{"formula": "YSc2Pd3", "sg": "P4/mmm", "xc": "r2SCAN meta-GGA", "cell volume per atom [Å³/atom]": 19.1}
{"formula": "rhombohedral Sr2Ag12Al5", "sg": "No. 166", "case": "(10-11) slab", "xc": "r2SCAN meta-GGA", "γ_surf [J m⁻²]": 0.95}
{"formula": "monoclinic MgBe2Se3", "sg": "No. 9", "xc": "an optimally tuned hybrid (PBE-based)", "tuned amount of Fock exchange in the short range [%]": 41.5, "second central moment of the Wannier function used in the tuning procedure [Å²]": 2.15}
{"formula": "monoclinic NaCaTiTaO6", "sg": "No. 7", "xc": "r2SCAN+rVV10", "rigidity modulus [GPa]": 100, "elastic modulus [GPa]": 251}
{"formula": "Ge3SiO8", "sg": "P3221", "xc": "r2SCAN meta-GGA", "ρ [g/cm³]": 3.88, "decomposition energy ΔEd (compound minus competing phases) [meV per atom]": 51, "E_coh [eV/atom]": 5.32}
{"formula": "Mg6GeO8", "sg": "Fm-3m", "case": "temperature: 300", "xc": "Boltzmann equation in the hybrid HSE06", "mean phonon thermal conductivity at 300 K from Boltzmann transport with the HSE06 hybrid functional [W/m-K]": 13.79, "smallest eigenvalue of κ_lat (HSE06, phonon BTE, T = 300 K) [W/m-K]": 13.79, "ratio of largest to smallest principal lattice thermal conductivity at 300 K from the phonon Boltzmann equation at the HSE06 level": 1.00, "HSE06 mean relative line width of the phonon modes at 300 K from the Peierls-Boltzmann equation [%]": 1.26, "proportion of lattice thermal conductivity due to interband phonon tunnelling at 300 K (Boltzmann transport, HSE06) [%]": 4.34}
{"formula": "cubic Hf3Ni3Sb4", "sg": "No. 220", "xc": "r2SCAN meta-GGA", "ρ [g/cm³]": 10.76, "decomposition energy ΔEd (compound minus competing phases) [meV per atom]": 47, "E_coh [eV/atom]": 4.93}
{"formula": "VO2(M1)", "sg": "No. 14", "xc": "r2SCAN+U", "ρ [g/cm³]": 4.64, "decomposition energy ΔEd (compound minus competing phases) [meV per atom]": 9, "measured": "density 4.654 g/cm³"}
{"formula": "orthorhombic SrSnO3", "sg": "No. 62", "case": "temperature: 300", "xc": "Boltzmann equation in PET-OMat, on a structure that the potential relaxed and DFT didn't", "coherence fraction κC/κL at 300 K (MLIP, BTE) [%]": 11.75, "four-phonon scattering fraction for heat-carrying phonons at 300 K (BTE, MLIP) [%]": 9.4, "κ-weighted median phonon MFP (MLIP, BTE, 300 K) [nm]": 17.2, "κL along a at 300 K (MLIP, BTE) [W/m-K]": 3.78, "BTE-calculated LTC along the b axis at 300 K using a machine-learning force field (MLFF) [W/m-K]": 4.46, "c-axis lattice thermal conductivity at 300 K from the Boltzmann transport equation with a machine-learned potential [W/m-K]": 3.79}
{"formula": "tetragonal AgHg2AlTe4", "sg": "No. 121", "case": "temperature: 300, bands: hse06, carriers: electrons, doping: 19", "xc": "perturbation theory (r2SCAN)", "clamped-ion permittivity ε∞ used for AMSET transport calculations": 10.6}
{"formula": "orthorhombic La3Co2TlSn6", "sg": "No. 65", "xc": "r2SCAN+rVV10", "remark": "the magnetic order is undecided", "largest atom-resolved magnetic moment [μ_B]": 0.75, "μ0M [T]": 0.06, "modulus of the electron spin polarization P(EF) [%]": 20, "energy by which FM order is favored over the best competing order [meV per magnetic atom]": 4}
{"formula": "hexagonal Ba10Ge7O3", "sg": "No. 187", "xc": "r2SCAN meta-GGA", "cell volume per atom [Å³/atom]": 30.9}
{"formula": "orthorhombic MgIn2O4", "sg": "No. 74", "xc": "the Bethe-Salpeter equation (on r2SCAN's bands)", "BSE binding energy of the lowest singlet exciton [eV]": 0.220, "E(S1) − E(T1) [meV]": 18.0, "energy spacing from the lowest singlet exciton (S1) to the first nondark one [meV]": 220}
{"formula": "orthorhombic InGa2AlO6", "sg": "No. 33", "xc": "HSE06 hybrid DFT", "calculated band gap [eV]": 4.23}
{"formula": "cubic La4O", "sg": "No. 221", "xc": "r2SCAN+rVV10", "bulk modulus B0 [GPa]": 49}
{"formula": "trigonal Pb2Bi2Se4S", "sg": "No. 164", "xc": "HSE06+D3", "magnetic moment [μB per atom]": 0.00}
{"formula": "VPd12", "sg": "Im-3", "xc": "r2SCAN meta-GGA", "ρ [g/cm³]": 11.15, "decomposition energy ΔEd (compound minus competing phases) [meV per atom]": 78, "E_coh [eV/atom]": 4.18, "electronic density of states at the Fermi level N(EF) [per eV per atom]": 1.18}
{"formula": "tetragonal Ca4Hg3Bi", "sg": "No. 139", "xc": "r2SCAN meta-GGA", "E_f [eV/atom]": -0.72}
{"formula": "triclinic Cs2Li2SiO4", "sg": "No. 2", "xc": "r2SCAN meta-GGA", "ρ [g/cm³]": 4.30, "decomposition energy ΔEd (compound minus competing phases) [meV per atom]": -24, "E_coh [eV/atom]": 4.66}
{"formula": "monoclinic Ni3Pt2B2", "sg": "No. 12", "xc": "r2SCAN meta-GGA", "⟨ε2^inter⟩ (λ = 800–2500 nm)": 47.5, "average C_abs/V of a small sphere in water (λ = 700–1350 nm) [μm² per μm³]": 4.5, "average C_abs/V of a small sphere in water (λ = 400–700 nm) [μm² per μm³]": 19.0}
{"formula": "monoclinic SrAlSiN3", "sg": "No. 4", "case": "(0 0 1) slab", "xc": "r2SCAN meta-GGA", "γ_surf [J m⁻²]": 1.45}
{"formula": "monoclinic Ba3Ge2As4", "sg": "No. 14", "xc": "r2SCAN meta-GGA", "ε∞ (r2SCAN)": 10.23}
{"formula": "Pd4Au5", "sg": "I4/mmm", "case": "(100) surface", "xc": "r2SCAN meta-GGA", "γ_surf [J m⁻²]": 1.42}
{"formula": "cubic HfNi12Zn3", "sg": "No. 229", "case": "wavelength: 633, thickness: 10", "xc": "PBEsol, from the optical spectrum", "Drude plasma frequency [eV]": 3.78}
{"formula": "rhombohedral Na4CdP2", "sg": "No. 166", "xc": "r2SCAN with independent particles and HSE06's gap, where absorption reaches 1 per μm", "remark": "by direct transitions alone, 0.52 eV above the indirect gap", "photon energy at which the absorption coefficient reaches 1 μm⁻¹ [eV]": 1.94}
{"formula": "monoclinic Pt3Si", "sg": "No. 12", "xc": "r2SCAN meta-GGA", "calculated band gap [eV]": 0.00}
{"formula": "cubic Sc3Se3S", "sg": "No. 214", "case": "(1 1 0) slab", "xc": "r2SCAN meta-GGA", "work function [eV]": 4.52}
{"formula": "CdInSbTe", "sg": "R3m", "xc": "Boltzmann equation in r2SCAN+rVV10", "relative coherence contribution to the lattice thermal conductivity at 300 K (BTE, r2SCAN) [%]": 1.05, "max/min LTC anisotropy at 300 K (DFT-r2SCAN + BTE)": 1.05, "300 K lattice thermal conductivity (LTC) in the lowest-κ direction from r2SCAN Boltzmann transport calculations [W/m-K]": 5.23, "⟨Γ/ω⟩ (phonon BTE, r2SCAN, 300 K) [%]": 1.88, "lattice thermal conductivity (κxx + κyy + κzz)/3 at 300 K (r2SCAN, BTE) [W/m-K]": 5.39}
{"formula": "Hf5Sn3", "sg": "P63/mcm", "case": "(21-30) surface", "xc": "r2SCAN+rVV10", "work function [eV]": 4.56}
{"formula": "hexagonal YAuS2", "sg": "No. 194", "xc": "r2SCAN meta-GGA", "ρ [g/cm³]": 5.44, "decomposition energy ΔEd (compound minus competing phases) [meV per atom]": 48, "E_coh [eV/atom]": 4.86}
{"formula": "chalcopyrite LiGaTe2", "xc": "r2SCAN+rVV10", "cell volume per atom [Å³/atom]": 29.5}
{"formula": "USe2Br2", "sg": "P-1", "case": "gap: own, wavelength: 193, period: 100, width: 30, height: 150", "xc": "Meep, on r2SCAN+rVV10", "wire-grid polarizer extinction ratio at 193 nm [dB]": 30.5, "wire-grid polarizer transmittance at 193 nm [%]": 28}